Simulation summary

| Crystal | Symmetry | Method | Result |
|---|---|---|---|
| hexagonal Hf6MnAl2 | #189 | r2SCAN | mean Hf Bader volume 18.4 Å^3; mean Mn Bader volume 21.2 Å^3; mean Al Bader volume 23.2 Å^3 |
| Sc2PtZn | Fm-3m | r2SCAN | mean Sc Bader volume 10.9 Å^3; mean Pt Bader volume 30.1 Å^3; mean Zn Bader volume 19.8 Å^3 |
| TaNbW6 | P4/mmm | r2SCAN | E_form -0.08 eV/atom |
| hexagonal BaPtTe | #187 | r2SCAN+rVV10 | bulk resistivity times mean free path along the axis where the product is largest 689 ×10⁻¹⁶ Ω m² |
| tetragonal CoFeCl4 | #112 | r2SCAN+U+rVV10 shifted to the HSE06 gap | refractive index extrapolated to infinite wavelength 1.78; high-frequency dielectric constant 3.18; RI at 589 nm 1.82; long-wavelength refractive-index anisotropy 0.012; birefringence value (Δn) at λ = 589 nm 0.015; Abbe number 29 |
| Cs3Ir2H9 | P63/mmc | r2SCAN | effective mass of holes in the a–b plane 11 m₀; mh* along c 5.9 m₀ |
| orthorhombic Zr2Rh5Ir | #55 | r2SCAN | elastic modulus c44 162 GPa; elastic modulus c55 162 GPa; elastic modulus c66 92.9 GPa |
| tetragonal La2NiRh4As3 | #115 | r2SCAN | shortest Rh–As distance 2.43 Å; shortest Ni–Rh distance 2.45 Å; shortest La–Ni distance 3.22 Å |
| orthorhombic Y3Mg2Ir2PdZn | #38 | r2SCAN | interband contribution to ε2 at 0.5 eV 70; interband contribution to ε2 at 0.75 eV 44; interband contribution to ε2 at 1 eV 41; interband contribution to ε2 at 1.25 eV 35; interband contribution to ε2 at 1.5 eV 29; interband contribution to ε2 at 2 eV 17 |
| Ba2AgZn3Sb4 | P-4m2 | r2SCAN+rVV10 | bulk resistivity times mean free path along the axis where the product is largest 546 ×10⁻¹⁶ Ω m² |
| orthorhombic PrIn2Cl5 | #62 | r2SCAN+rVV10 | shortest Pr–Cl distance 2.78 Å; shortest In–Cl distance 3.11 Å |
| orthorhombic Y2CuAl | #38 | r2SCAN | interband contribution to ε2 at 3 eV 6.9; interband contribution to ε2 at 5 eV 7.1 |